First-principles data

HSE run on L12 ZrRh3 [Pm-3m], r²SCAN geometry finished: product of bulk resistivity and electron mean free path, ρ₀λ, for constant mean free path = 8.03 ×10⁻¹⁶ Ω m²
HSE run on La3InC [Pm-3m], r²SCAN geometry finished: product of bulk resistivity and electron mean free path, ρ₀λ, for constant mean free path = 52.7 ×10⁻¹⁶ Ω m²
HSE run on Lu5Ni2In4 [Pbam], DFT-r2SCAN optimised structure, c0 < a0 < b0 finished: ρ₀λ product along a (constant mean free path approximation) = 24.8 ×10⁻¹⁶ Ω m², resistivity–mean free path product for transport along b, constant-λ approximation = 47.6 ×10⁻¹⁶ Ω m², ρ₀λ product along c (constant mean free path approximation) = 12.2 ×10⁻¹⁶ Ω m², product of bulk resistivity and electron mean free path ρ0λ (constant λ, conductivity averaged over directions) = 20.9 ×10⁻¹⁶ Ω m²
r²SCAN run on Nb2AlC MAX phase (remark: not checked against measurements) finished: ρ₀λ product along a (constant mean free path approximation) = 9.93 ×10⁻¹⁶ Ω m², ρ₀λ product along c (constant mean free path approximation) = 42.0 ×10⁻¹⁶ Ω m², direction-averaged ρ₀λ product (constant mean free path approximation) = 13.3 ×10⁻¹⁶ Ω m²
r²SCAN run on CaPd5 [P6/mmm] (remark: not checked against measurements) finished: ρ₀λ product along a (constant mean free path approximation) = 12.3 ×10⁻¹⁶ Ω m², ρ₀λ product along c (constant mean free path approximation) = 6.69 ×10⁻¹⁶ Ω m², direction-averaged ρ₀λ product (constant mean free path approximation) = 9.60 ×10⁻¹⁶ Ω m²
r²SCAN run on La2Ir3Ge5 [Ibam], DFT-r2SCAN optimised structure, c0 < a0 < b0 finished: ρ₀λ product along a (constant mean free path approximation) = 36.0 ×10⁻¹⁶ Ω m², resistivity–mean free path product for transport along b, constant-λ approximation = 33.5 ×10⁻¹⁶ Ω m², ρ₀λ product along c (constant mean free path approximation) = 30.1 ×10⁻¹⁶ Ω m², product of bulk resistivity and electron mean free path ρ0λ (constant λ, conductivity averaged over directions) = 33.1 ×10⁻¹⁶ Ω m²
GGA-PBEsol run on YAgSi [P-62m], r²SCAN geometry finished: ρ₀λ product along a (constant mean free path approximation) = 104 ×10⁻¹⁶ Ω m², ρ₀λ product along c (constant mean free path approximation) = 49.1 ×10⁻¹⁶ Ω m², product of bulk resistivity and electron mean free path ρ0λ (constant λ, conductivity averaged over directions) = 75.6 ×10⁻¹⁶ Ω m²
GGA-PBEsol run on CaIn [Pm-3m], r2SCAN structure (remark: the lattice has imaginary phonons at 295 K in one or more functionals) finished: product of bulk resistivity and electron mean free path, ρ₀λ, for constant mean free path = 12.2 ×10⁻¹⁶ Ω m²
HSE run on L12 ScRh3 (remark: not checked against measurements) finished: product of bulk resistivity and electron mean free path, ρ₀λ, for constant mean free path = 7.82 ×10⁻¹⁶ Ω m²
GGA-PBEsol run on Zr5Sn3B [P63/mcm], r²SCAN geometry finished: ρ₀λ product along a (constant mean free path approximation) = 43.9 ×10⁻¹⁶ Ω m², ρ₀λ product along c (constant mean free path approximation) = 11.9 ×10⁻¹⁶ Ω m², product of bulk resistivity and electron mean free path ρ0λ (constant λ, conductivity averaged over directions) = 23.1 ×10⁻¹⁶ Ω m²
r²SCAN run on NaAuIn2 [Cmcm], r2SCAN-optimized geometry with lattice parameters a < c < b finished: ρ₀λ product along a (constant mean free path approximation) = 15.7 ×10⁻¹⁶ Ω m², resistivity–mean free path product for transport along b, constant-λ approximation = 26.8 ×10⁻¹⁶ Ω m², ρ₀λ product along c (constant mean free path approximation) = 15.4 ×10⁻¹⁶ Ω m², product of bulk resistivity and electron mean free path ρ0λ (constant λ, conductivity averaged over directions) = 18.1 ×10⁻¹⁶ Ω m²
LAK run on Pt5ZnAs [P4/mmm], r²SCAN geometry finished: ρ₀λ product along a (constant mean free path approximation) = 14.7 ×10⁻¹⁶ Ω m², ρ₀λ product along c (constant mean free path approximation) = 15.3 ×10⁻¹⁶ Ω m², product of bulk resistivity and electron mean free path ρ0λ (constant λ, conductivity averaged over directions) = 14.9 ×10⁻¹⁶ Ω m²
r2SCAN with spin–orbit coupling run on Pt3Ge [I4/mcm], r²SCAN geometry (remark: the lattice has imaginary phonons at 295 K in one or more functionals) finished: ρ₀λ product along a (constant mean free path approximation) = 87.3 ×10⁻¹⁶ Ω m², ρ₀λ product along c (constant mean free path approximation) = 71.7 ×10⁻¹⁶ Ω m², product of bulk resistivity and electron mean free path ρ0λ (constant λ, conductivity averaged over directions) = 81.4 ×10⁻¹⁶ Ω m²
LAK run on C14 MgIr2, r²SCAN geometry finished: ρ₀λ product along a (constant mean free path approximation) = 10.9 ×10⁻¹⁶ Ω m², ρ₀λ product along c (constant mean free path approximation) = 11.4 ×10⁻¹⁶ Ω m², product of bulk resistivity and electron mean free path ρ0λ (constant λ, conductivity averaged over directions) = 11.0 ×10⁻¹⁶ Ω m²
GGA-PBEsol run on Pd5Cu5B2 [F-43m], r2SCAN structure finished: product of bulk resistivity and electron mean free path, ρ₀λ, for constant mean free path = 22.3 ×10⁻¹⁶ Ω m²
r2SCAN with spin–orbit coupling run on C14 Laves phase CaCd2, r²SCAN geometry finished: ρ₀λ product along a (constant mean free path approximation) = 18.7 ×10⁻¹⁶ Ω m², ρ₀λ product along c (constant mean free path approximation) = 19.1 ×10⁻¹⁶ Ω m², product of bulk resistivity and electron mean free path ρ0λ (constant λ, conductivity averaged over directions) = 18.8 ×10⁻¹⁶ Ω m²
r²SCAN run on LiIrIn2 [Fm-3m], r²SCAN geometry finished: product of bulk resistivity and electron mean free path, ρ₀λ, for constant mean free path = 9.75 ×10⁻¹⁶ Ω m²
LAK run on CaPtGe [Pnma], r2SCAN-optimized geometry with lattice parameters b < a < c finished: ρ₀λ product along a (constant mean free path approximation) = 24.7 ×10⁻¹⁶ Ω m², resistivity–mean free path product for transport along b, constant-λ approximation = 13.7 ×10⁻¹⁶ Ω m², ρ₀λ product along c (constant mean free path approximation) = 17.3 ×10⁻¹⁶ Ω m², product of bulk resistivity and electron mean free path ρ0λ (constant λ, conductivity averaged over directions) = 17.5 ×10⁻¹⁶ Ω m²
LAK run on Ca2Pt2Ge [C2/c], r²SCAN geometry, b < c < a setting finished: product of bulk resistivity and electron mean free path ρ0λ (constant λ, conductivity averaged over directions) = 19.6 ×10⁻¹⁶ Ω m²
HSE run on magnesium [I4/mmm] (remark: not checked against measurements; the lattice has imaginary phonons at 295 K in one or more functionals) finished: ρ₀λ product along a (constant mean free path approximation) = 7.84 ×10⁻¹⁶ Ω m², ρ₀λ product along c (constant mean free path approximation) = 7.85 ×10⁻¹⁶ Ω m², direction-averaged ρ₀λ product (constant mean free path approximation) = 7.85 ×10⁻¹⁶ Ω m²
r2SCAN with spin–orbit coupling run on Ti2TlC [P63/mmc], r2SCAN structure finished: ρ₀λ product along a (constant mean free path approximation) = 15.3 ×10⁻¹⁶ Ω m², ρ₀λ product along c (constant mean free path approximation) = 78.4 ×10⁻¹⁶ Ω m², product of bulk resistivity and electron mean free path ρ0λ (constant λ, conductivity averaged over directions) = 21.0 ×10⁻¹⁶ Ω m²
GGA-PBEsol run on Y3Pd2Si3 [Cmcm], r2SCAN-optimized geometry with lattice parameters a < b < c finished: ρ₀λ product along a (constant mean free path approximation) = 24.9 ×10⁻¹⁶ Ω m², resistivity–mean free path product for transport along b, constant-λ approximation = 25.3 ×10⁻¹⁶ Ω m², ρ₀λ product along c (constant mean free path approximation) = 69.8 ×10⁻¹⁶ Ω m², product of bulk resistivity and electron mean free path ρ0λ (constant λ, conductivity averaged over directions) = 31.9 ×10⁻¹⁶ Ω m²
r2SCAN with spin–orbit coupling run on ZrGeSb [P4/nmm], r²SCAN geometry finished: ρ₀λ product along a (constant mean free path approximation) = 14.1 ×10⁻¹⁶ Ω m², ρ₀λ product along c (constant mean free path approximation) = 59.9 ×10⁻¹⁶ Ω m², product of bulk resistivity and electron mean free path ρ0λ (constant λ, conductivity averaged over directions) = 18.9 ×10⁻¹⁶ Ω m²
r2SCAN with spin–orbit coupling run on Cu3AsS4 [P-43m], r²SCAN geometry finished: product of bulk resistivity and electron mean free path, ρ₀λ, for constant mean free path = 41.5 ×10⁻¹⁶ Ω m²